{"formula": "ZrSeS2", "sg": "Pm", "xc": "r2SCAN+rVV10", "density [g/cm3]": 4.46, "decomposition energy (negative if stable) [meV atom⁻¹]": 3, "E_coh per atom [eV atom⁻¹]": 5.09}
{"formula": "ThHfSn", "sg": "P4/nmm, #129", "xc": "r2SCAN meta-GGA", "density [g/cm3]": 10.75, "decomposition energy (negative if stable) [meV atom⁻¹]": 41, "E_coh per atom [eV atom⁻¹]": 5.66, "N(EF) [per eV per atom]": 0.69}
{"formula": "BaGa3Al", "sg": "I-4m2, #119", "xc": "r2SCAN meta-GGA", "density [g/cm3]": 5.54, "decomposition energy (negative if stable) [meV atom⁻¹]": 7, "E_coh per atom [eV atom⁻¹]": 3.30, "N(EF) [per eV per atom]": 0.21}
{"formula": "Ba3Sc2As2O5", "sg": "C2/m, #12", "xc": "r2SCAN meta-GGA", "density [g/cm3]": 5.20, "E_coh per atom [eV atom⁻¹]": 5.60, "N(EF) [per eV per atom]": 0.097}
{"formula": "C49 TiGe2", "xc": "r2SCAN meta-GGA", "density [g/cm3]": 6.65, "E_coh per atom [eV atom⁻¹]": 4.55, "N(EF) [per eV per atom]": 0.261, "measured": "TiGe2 (TiSi2 type, Fddd): density = 6.69 g/cm³ (X-ray)"}
{"formula": "Cs2TlBiF6", "sg": "R-3, #148", "xc": "r2SCAN+rVV10", "density [g/cm3]": 5.87, "E_coh per atom [eV atom⁻¹]": 3.82}
{"formula": "CuSi5P2", "sg": "P-4m2, #115", "xc": "r2SCAN meta-GGA", "density [g/cm3]": 2.92, "E_coh per atom [eV atom⁻¹]": 4.33, "N(EF) [per eV per atom]": 0.156}
{"formula": "CaGe3Te4", "sg": "Pm-3m", "xc": "r2SCAN+rVV10", "density [g/cm3]": 5.71, "E_coh per atom [eV atom⁻¹]": 3.50}
{"formula": "SrMnGe", "sg": "P4/nmm, #129", "xc": "r2SCAN+rVV10", "density [g/cm3]": 5.02, "decomposition energy (negative if stable) [meV atom⁻¹]": -62, "E_coh per atom [eV atom⁻¹]": 3.74, "N(EF) [per eV per atom]": 0.00}
{"formula": "Mg2PtSi", "sg": "P63/mmc, #194", "xc": "r2SCAN meta-GGA", "density [g/cm3]": 6.72, "decomposition energy (negative if stable) [meV atom⁻¹]": -17, "E_coh per atom [eV atom⁻¹]": 4.11, "N(EF) [per eV per atom]": 0.21}
{"formula": "Li3H2F", "sg": "Cmcm, #63", "xc": "r2SCAN meta-GGA", "density [g/cm3]": 1.24, "decomposition energy (negative if stable) [meV atom⁻¹]": 30, "E_coh per atom [eV atom⁻¹]": 3.05}
{"formula": "Sr2Ta2O7", "sg": "Cmc21, #36", "xc": "r2SCAN+rVV10", "density [g/cm3]": 7.10, "decomposition energy (negative if stable) [meV atom⁻¹]": -4, "E_coh per atom [eV atom⁻¹]": 7.06}